Task: estimate the LDA result for a (101) superlattice of rutile TiO2 and SiO2 (3 and 1 cation planes in turn, stress-free, space group P21/c, the ideal rutile cell's axes) (remark: the same calculation in r2SCAN+rVV10 missed its lab check; undoped rutile TiO2 comes out much too soft).
Answer: frequency of the a-polarised soft phonon 120 1/cm, frequency of the b-polarised soft phonon 79 1/cm, soft-mode wavenumber along c 84 1/cm, relative contribution of the soft mode to the lattice dielectric constant along a 0.53, soft-mode dielectric strength normalised to the sum over all polar phonons (E ∥ b) 0.16 and fractional soft-mode contribution to ε_ion along c 0.34

Q: What does r²SCAN+rVV10 give for the anatase polymorph of TiO2 with 2 In and 1 W incorporated substitutionally at Ti sites for every 16 formula units (minimum-energy configuration among those examined, symmetry C2, at zero applied stress, ideal anatase axes ordered a ≤ b) (remark: this method missed its lab check; the cell is polar, so this may be a frozen ferroelectric's response)?
A: The frequency of the a-polarised soft phonon is 243 1/cm, the frequency of the b-polarised soft phonon is 243 1/cm, the soft-mode wavenumber along c is 324 1/cm, the relative contribution of the soft mode to the lattice dielectric constant along a is 0.21, the soft-mode dielectric strength normalised to the sum over all polar phonons (E ∥ b) is 0.21 and the fractional soft-mode contribution to ε_ion along c is 0.30.